Computed values

Formula & System & Method & Remark & Result \\
\hline
C dangling bond (three Si back bonds) near the interface of SiO2 with the polar faces of 4H-SiC & 0.8 Å into the 4H-SiC from interface 2, the C face, (000-1), of 4H-SiC against SiO2, total charge 0, reaction: C-H + HCl → C-Cl + H2 & HISS & one path at one site in one model; not checked against measurements & E(initial) w.r.t. isolated passivated site (q = 0) + gas-phase HCl 0.27 eV; ΔETS relative to a lone neutral passivated DB and HCl gas 7.04 eV; final-state energy relative to the isolated neutral passivated site and gas-phase HCl 2.83 eV; asymptotic reaction energy (separated reactants to separated products) 2.75 eV \\
Au on S's site in free-standing monolayer 2H-MoS2 & - & hybrid DFT (HSE06) & such values missed their lab check & donor level (0/+1) above Ev 0.93 eV; donor ionization energy (0/+1) 1.29 eV; (+1/0) charge transition level relative to the vacuum level -5.45 eV; acceptor ionization energy (−1/0) 1.85 eV; acceptor level (−1/0) below Ec 0.37 eV; (0/-1) charge transition level relative to the vacuum level -4.53 eV \\
glassy InGaZnO4 & O atom (bonded to 1 In, 1 Ga and 2 Zn; 3.04 Å from the defect) at interstitial H (charge -1; as a hydroxyl; nearest metals Ga at 2.3 Å, Ga at 2.5 Å, Zn at 2.8 Å, In at 2.9 Å and In at 3.0 Å) & LAK on r2SCAN geometries & such values missed their lab check; a learned potential made the glass; it may ionize in a larger cell; metals trap two of the electrons, and in HSE06 such forms are almost never as stable as charge +1; includes a lasting rearrangement of the glass & ¹⁷O quadrupolar coupling constant C_Q 3.78 MHz \\
CN adlayer on Si-terminated MnP-type RhSi(011) (b < a < c) & simulation cell of 1.58 nm² in the surface plane & r2SCAN+rVV10//rev-vdW-DF2 & not checked against measurements; the surface itself rearranges & Ē_f per adsorbate (θ = 7.6 nm⁻², zero of energy: CH4(g), NH3(g), H2(g)) 2.98 eV; Ē_f per adsorbate (θ = 10.7 nm⁻², zero of energy: CH4(g), NH3(g), H2(g)) 3.27 eV \\